DFT results

Formula, Symmetry, Theory, Formation energy per atom [eV atom⁻¹]
BaPdSn4, Cmcm, DFT (r2SCAN), -0.48
GdRuRhGe2, I-4m2, DFT (r2SCAN), -0.84
BiOF, Pnma, r²SCAN+rVV10, -2.00
YSc2Mg, P4mm, DFT (r2SCAN), 0.00
BiCuNpO6, "P-31c, #163", DFT (r2SCAN), -1.83
CaLaAuSn, "F-43m, #216", DFT (r2SCAN), -0.86
ZrTa5Ru6, "P2/m, #10", DFT (r2SCAN), -0.42
HoNiGa2, "Cmcm, #63", DFT (r2SCAN), -0.71